DFT (r2SCAN) predicts that Ag5PdF8 in I-4 has an electron effective mass m* of 17.00 m0.

DFT (r2SCAN) gives tetragonal AuAgTa in P4/nmm, tetragonal a ρλ along the worst axis of 27.4 ×10⁻¹⁶ Ω m².

r²SCAN+rVV10 predicts that monoclinic Ba2SiSe4 in P21/c, monoclinic has an E_hull of 25 meV atom⁻¹, an atomization energy per atom of 4.56 eV/atom and a ρ_calc of 4.87 g/cm³. Experimentally, Ba2SiSe4 (monoclinic, P21/m) has a density of 4.9 g/cm³ (calculated from X-ray cell).

DFT (r2SCAN) predicts that orthorhombic Zn3Cs4F10 in Cmce, orthorhombic has a ratio of bulk modulus to shear modulus of 2.39, a longitudinal sound velocity of 3.50 km/s, a speed of sound (transverse waves) of 1.81 km/s, an average sound velocity of 2.03 km/s, a Debye temperature θD of 229 K and a lower limit of lattice thermal conductivity of 0.57 W/m-K.